{"formula": "CdGe2O5", "sg": "P-1", "xc": "the study of doping limits (r²SCAN+rVV10, against HSE06's band edges)", "CBM energy minus n-type Fermi-level pinning energy [eV]": -0.67, "lowest Fermi level attainable by p-type doping, referenced to the VBM [eV]": 1.20, "min(n-type doping limit below CBM, p-type doping limit above VBM) [eV]": -0.67}